First-principles data

Formula; Space group; Theory; Remark; Energy of mixing from BiSe2 and BiS2 in the C2/m structure [meV/atom]
Bi2SeS3; Cm; rMS-RPBEl; doubtful: it includes the strain energy of another functional's geometry; 4.761